First-principles data

- orthorhombic BrHgI (space group Pna21, orthorhombic): r2SCAN+rVV10 formation energy per atom -0.4 eV per atom
- LiMn5O8 (space group C2/m): r2SCAN+U formation energy per atom -2.0 eV per atom
- orthorhombic Au2SiU (space group Cmcm, orthorhombic): r²SCAN formation energy per atom -0.4 eV per atom
- orthorhombic CsF4Lu (space group C2221, orthorhombic): r²SCAN formation energy per atom -3.9 eV per atom